* monoclinic Fe<sub>2</sub>Pt<sub>2</sub>Ni<sub>3</sub> [No. 12]: HSE06 (remark: doubtful: the run may have ended in a false, metastable or unconverged electronic or spin state) magnetic moment 1.38 Bohr magnetons per atom